formula & space group & system & theory & remark & energy per atom referenced to the C2-ordered phase with 75% unlike pairs [meV atom⁻¹] \\
\hline
ordered Ge0.5Si0.5O2 & P1 & P1-type order, 25% pairs of dissimilar atoms & MACE-MPA-0 (machine-learned potential) & doubtful & -9.950 \\